{"compound": "Ge3Si2", "space_group": "I41/amd", "method": "optPBE-vdW", "calculated band gap [eV]": 0.50, "experiment": "Si0.4Ge0.6 (alloy, amorphous): optical gap = 1.41 eV (film, hydrogenated alloy)"}
{"compound": "MoFe4", "space_group": "I4/m", "system": "(110) surface, 18.0 Å film", "method": "MS-B86bl", "remark": "doubtful", "calculated band gap [eV]": 0.00}
{"compound": "Pd5Al2", "space_group": "C2/c", "system": "(001) surface, 7.1 Å film", "method": "AM05", "density of states within about 0.2 eV of the Fermi level [states/eV per atom]": 0.363}
{"compound": "Sr3Pd", "space_group": "Cmcm", "method": "HSE06", "density of states within about 0.4 eV of the Fermi level [states/eV per atom]": 0.596}
{"compound": "YIrGa", "space_group": "Pnma", "system": "(001) surface, 15.4 Å film", "method": "r²SCAN+SOC", "surface energy [J/m2]": 1.59}
{"compound": "Ce4N2Se3", "space_group": "C2/c", "method": "PBEsol", "calculated band gap [eV]": 0.00}
{"compound": "ordered MoSe0.5Te1.5", "space_group": "P2/m", "system": "sheet, 1 layer", "method": "rVV10", "hole mass (harmonic mean over directions) [m_e]": 0.743}
{"compound": "Hg6TeS5", "space_group": "P1", "method": "r2SCAN", "remark": "doubtful: it includes the strain energy of another functional's geometry", "formation energy [eV/atom]": -0.18}
{"compound": "FePt2Ni", "space_group": "P4/mmm", "system": "cadmium-on-nickel substitution (Cd_Ni), 25% Cd", "method": "OFR2", "density of states within about 0.4 eV of the Fermi level [states/eV per atom]": 0.810, "spin polarisation near the Fermi level [%]": -56.90, "net spin moment of the cell [μB]": 18.12, "largest spin moment on one atom [μB]": 3.234}
{"compound": "ordered Mg0.25Zn0.75Te", "system": "(11-20) film, about 11 Å thick", "method": "optB88-vdW", "ionization potential [eV]": 5.50}
{"compound": "Nb3ReSe8", "system": "Bi substituting for Nb (site 3 of 3) in a sheet, 1 in 9", "method": "PBEsol", "substitution energy [eV]": 3.37}
{"compound": "enargite-type Cu3PS4", "system": "iron-on-phosphorus substitution (Fe_P), 1 in 4", "method": "HSE06", "remark": "doubtful: it includes the strain energy of another functional's geometry", "substitution energy [eV]": 1.14}